Calculated properties

According to r2SCAN+U+rVV10 shifted to the HSE06 gap, trigonal CoS₂O₆F₂ (cobalt(II) fluorosulfate) (space group P3̄, no. 147) has a photon energy at which the direct absorption coefficient reaches 1 μm⁻¹ of 6.07 eV, a calculated E_onset − Eg of 1.16 eV, a photon energy at which the direct absorption coefficient reaches 10 μm⁻¹ of 6.84 eV, an α at 589 nm (direct transitions only) of 0.00 per μm and an ideal PCE at 0.5 μm absorber thickness (direct transitions only) of 0.0 %.
At the r2SCAN shifted to the HSE06 gap level, Ca2LaTaO6 (space group R-3) shows a photon energy at which the direct absorption coefficient reaches 1 μm⁻¹ of 5.68 eV, a calculated E_onset − Eg of 0.33 eV, a photon energy at which the direct absorption coefficient reaches 10 μm⁻¹ of 5.90 eV, an α at 589 nm (direct transitions only) of 0.00 per μm and an ideal PCE at 0.5 μm absorber thickness (direct transitions only) of 0.0 %.
At the r2SCAN+rVV10 shifted to the HSE06 gap level, monoclinic C₁₀H₁₀N₂O₂ (space group P2₁/c, no. 14) shows a photon energy at which the direct absorption coefficient reaches 1 μm⁻¹ of 2.94 eV, a calculated E_onset − Eg of 0.04 eV, a photon energy at which the direct absorption coefficient reaches 10 μm⁻¹ of 4.59 eV, an α at 589 nm (direct transitions only) of 0.00 per μm and an ideal PCE at 0.5 μm absorber thickness (direct transitions only) of 2.5 %.
At the r2SCAN+rVV10 shifted to the HSE06 gap level, monoclinic Ag₂Cd₃Cl₈ (space group C2/m, no. 12) shows a photon energy at which the direct absorption coefficient reaches 1 μm⁻¹ of 4.14 eV, a calculated E_onset − Eg of 0.27 eV, a photon energy at which the direct absorption coefficient reaches 10 μm⁻¹ of 5.31 eV, an α at 589 nm (direct transitions only) of 0.00 per μm and an ideal PCE at 0.5 μm absorber thickness (direct transitions only) of 0.0 %.
At the r2SCAN+rVV10 shifted to the HSE06 gap level, LiSrTeI (space group R-3m) shows a photon energy at which the direct absorption coefficient reaches 1 μm⁻¹ of 4.20 eV, a calculated E_onset − Eg of 0.64 eV, a photon energy at which the direct absorption coefficient reaches 10 μm⁻¹ of 4.41 eV, an α at 589 nm (direct transitions only) of 0.00 per μm and an ideal PCE at 0.5 μm absorber thickness (direct transitions only) of 0.0 %.
At the r2SCAN+rVV10 shifted to the HSE06 gap level, TlDyIn2Cl6 (space group R3) (remark: 4f levels left out) shows a photon energy at which the direct absorption coefficient reaches 1 μm⁻¹ of 3.88 eV, a calculated E_onset − Eg of 0.12 eV, a photon energy at which the direct absorption coefficient reaches 10 μm⁻¹ of 4.00 eV, an α at 589 nm (direct transitions only) of 0.00 per μm and an ideal PCE at 0.5 μm absorber thickness (direct transitions only) of 0.1 %.
According to r2SCAN+rVV10 shifted to the HSE06 gap, Pb3O2(SO3) (space group Cmc21) has a photon energy at which the direct absorption coefficient reaches 1 μm⁻¹ of 3.74 eV, a calculated E_onset − Eg of 0.05 eV, a photon energy at which the direct absorption coefficient reaches 10 μm⁻¹ of 4.16 eV, an α at 589 nm (direct transitions only) of 0.00 per μm and an ideal PCE at 0.5 μm absorber thickness (direct transitions only) of 0.4 %.
At the r2SCAN+U shifted to the HSE06 gap level, monoclinic MgMnCm₂O₆ (space group P2₁/c, no. 14) shows a photon energy at which the direct absorption coefficient reaches 1 μm⁻¹ of 3.90 eV, a calculated E_onset − Eg of 0.07 eV, a photon energy at which the direct absorption coefficient reaches 10 μm⁻¹ of 4.08 eV, an α at 589 nm (direct transitions only) of 0.00 per μm and an ideal PCE at 0.5 μm absorber thickness (direct transitions only) of 0.1 %.
At the r2SCAN+U+rVV10 shifted to the HSE06 gap level, HgCrCl2 (space group C2/m) shows a photon energy at which the direct absorption coefficient reaches 1 μm⁻¹ of 2.98 eV, a calculated E_onset − Eg of 0.25 eV, a photon energy at which the direct absorption coefficient reaches 10 μm⁻¹ of 3.51 eV, an α at 589 nm (direct transitions only) of 0.00 per μm and an ideal PCE at 0.5 μm absorber thickness (direct transitions only) of 4.0 %.
At the r2SCAN+rVV10 shifted to the HSE06 gap level, monoclinic C₂₂H₂₆CdN₄O₆ (space group C2, no. 5) shows a photon energy at which the direct absorption coefficient reaches 1 μm⁻¹ of 5.41 eV, a calculated E_onset − Eg of 0.19 eV, a photon energy at which the direct absorption coefficient reaches 10 μm⁻¹ of 5.57 eV, an α at 589 nm (direct transitions only) of 0.00 per μm and an ideal PCE at 0.5 μm absorber thickness (direct transitions only) of 0.0 %.
At the r2SCAN shifted to the HSE06 gap level, triclinic Er₂(C₂O₄)(HPO₃)₂·4H₂O (space group P1̄, no. 2) (remark: 4f levels left out) shows a photon energy at which the direct absorption coefficient reaches 1 μm⁻¹ of 5.70 eV, a calculated E_onset − Eg of 0.08 eV, a photon energy at which the direct absorption coefficient reaches 10 μm⁻¹ of 6.43 eV, an α at 589 nm (direct transitions only) of 0.00 per μm and an ideal PCE at 0.5 μm absorber thickness (direct transitions only) of 0.0 %.
At the r2SCAN+U shifted to the HSE06 gap level, Tutton salt Rb₂Mn(SeO₄)₂·6H₂O shows a photon energy at which the direct absorption coefficient reaches 1 μm⁻¹ of 6.70 eV, a calculated E_onset − Eg of 2.49 eV, a photon energy at which the direct absorption coefficient reaches 10 μm⁻¹ of 7.25 eV, an α at 589 nm (direct transitions only) of 0.00 per μm and an ideal PCE at 0.5 μm absorber thickness (direct transitions only) of 0.0 %.
According to r2SCAN+rVV10 shifted to the HSE06 gap, Cs3Na2Cl5 (space group Immm) has a photon energy at which the direct absorption coefficient reaches 1 μm⁻¹ of 6.39 eV, a calculated E_onset − Eg of 0.14 eV, a photon energy at which the direct absorption coefficient reaches 10 μm⁻¹ of 7.17 eV, an α at 589 nm (direct transitions only) of 0.00 per μm and an ideal PCE at 0.5 μm absorber thickness (direct transitions only) of 0.0 %.
At the r2SCAN+rVV10 shifted to the HSE06 gap level, Rb2BaSrCl6 (space group P21/c) shows a photon energy at which the direct absorption coefficient reaches 1 μm⁻¹ of 6.76 eV, a calculated E_onset − Eg of 0.06 eV, a photon energy at which the direct absorption coefficient reaches 10 μm⁻¹ of 7.51 eV, an α at 589 nm (direct transitions only) of 0.00 per μm and an ideal PCE at 0.5 μm absorber thickness (direct transitions only) of 0.0 %.
At the r2SCAN+rVV10 shifted to the HSE06 gap level, monoclinic Br₆CaLi₂Rb₂ (space group C2/m, no. 12) shows a photon energy at which the direct absorption coefficient reaches 1 μm⁻¹ of 5.69 eV, a calculated E_onset − Eg of 0.25 eV, a photon energy at which the direct absorption coefficient reaches 10 μm⁻¹ of 6.44 eV, an α at 589 nm (direct transitions only) of 0.00 per μm and an ideal PCE at 0.5 μm absorber thickness (direct transitions only) of 0.0 %.
According to r2SCAN+rVV10 shifted to the HSE06 gap, trigonal ordered Rb₁.₅Li₀.₅MgCl₄ (space group P3̄m1, no. 164) has a photon energy at which the direct absorption coefficient reaches 1 μm⁻¹ of 6.57 eV, a calculated E_onset − Eg of 0.17 eV, a photon energy at which the direct absorption coefficient reaches 10 μm⁻¹ of 7.30 eV, an α at 589 nm (direct transitions only) of 0.00 per μm and an ideal PCE at 0.5 μm absorber thickness (direct transitions only) of 0.0 %.